DFT results

compound  symmetry  theory  result
PuCdKBr6  No. 163  r2SCAN+U  m(Pu) 4.81 μ_B
C12H14CoN4O4S2  P-1  r2SCAN+rVV10  m(Co) 2.55 μ_B
TiZrMnSe4  No. 8  r²SCAN  m(Mn) 4.22 μ_B; m(Zr) -0.21 μ_B; m(Ti) -0.96 μ_B
UTh4O10  No. 166  r2SCAN+U  m(U) 1.74 μ_B
Fe3Ni4Pt  Pmma  r²SCAN  m(Pt) 0.37 μ_B
MnPt12Sn3  P4/mmm  r²SCAN  m(Mn) 4.18 μ_B
Cu3ZnF7  R3m  r²SCAN  m(Cu) 0.55 μ_B
Fe2Pd5Pt2  C2/m  r²SCAN  m(Fe) 3.49 μ_B; m(Pt) 0.38 μ_B
NaEuSiO4  Pnma  r²SCAN  m(Eu) 5.92 μ_B
Pt2Rh3Co3  No. 47  r²SCAN  m(Pt) 0.32 μ_B
Fr3MnBr5  I4/mcm  r2SCAN+U+rVV10  m(Mn) 4.40 μ_B
Sc3HfIn4  Pmma  r²SCAN  m(Hf) 0.57 μ_B
Ag2Ni3Ba  No. 191  r²SCAN  m(Ni) 0.40 μ_B
AmMg2FeH8  P-3m1  r²SCAN  m(Am) 6.18 μ_B; m(Fe) 0.11 μ_B
RbKPuF6  P-31c  r2SCAN+U  m(Pu) 3.51 μ_B
Cr2MnK2S6  No. 12  r²SCAN  m(Mn) 3.17 μ_B; m(Cr) 2.77 μ_B